Calculated properties

At the DFT (PBEsol) level, rhombohedral AlFeLa₂O₆ (R3̄) (-4.5% uniaxial strain along [0001]) shows a mean atomic volume of 10.6 A^3/atom.
According to DFT (PBE), tetragonal Al₂Ga (I4/mmm) (at 7.5 GPa) has a lowest ω_opt(Γ) (< 0 if imaginary) of 114.4 cm^-1.
According to WC, Hf2Zr2C3N (R-3m) (+0.8% biaxial strain in the (10-10) plane) has a density of states within about 0.2 eV of the Fermi energy of 0.173 states/eV per atom.
According to DFT (PBEsol), trigonal K₃NaO₈Se₂ (+1.5% uniaxial strain along [1-100]) has a lowest ω_opt(Γ) (< 0 if imaginary) of 14.07 cm^-1, a relative permittivity εr (electronic contribution, averaged over directions) of 2.548 and a zero-frequency electronic refractive index (directional average) of 1.596.
According to DFT (PBEsol), orthorhombic GeO₆Si₂ (C222) (-1.6% biaxial strain in the (010) plane) has a longest Si–neighbour distance in the first coordination sphere of 1.627 Å and a lattice strain perpendicular to the (010) planes of 2.007 %.
According to DFT (PBE), orthorhombic CoPW (Pnma) (+4.5% shear strain between [100] and [010]) has a theoretical electronic band gap of 0.00 eV.
At the EAM (force field) level, orthorhombic AlCoMoTi (Pmmm) (-3% biaxial strain in the (010) plane) (remark: doubtful: it relaxed to a cell whose proportions differ from the given one's by over 8%) shows a lowest ω_opt(Γ) (< 0 if imaginary) of 22.66 cm^-1.
At the DFT (PBEsol) level, Ca3Ag3PAs2 (P-6) shows an a-axis lattice constant of 7.037 Å, a c of 4.218 Å, a mass density of 5.735 g/cm3 and an average nearest-neighbor distance of 2.752 Å.
At the PET-OMAD-S (machine-learned potential) level, cubic PdSi (F4̄3m) shows an E_form of -0.01 eV atom⁻¹. As measured, PdSi (Pnma) has a formation enthalpy of -57.8 kJ/mol.
According to DFT (PBEsol), rhombohedral CdTe₂Zn (R3m) has a directionally averaged hole effective mass (harmonic mean) of 0.136 m₀.
At the r2SCAN+rVV10 level, cubic InLaLi₂ (Fm3̄m) shows a theoretical electronic band gap of 0.00 eV.
According to rVV10, hexagonal PbS₂Zn (P6₃mc) has a mean atomic volume of 24.8 A^3/atom.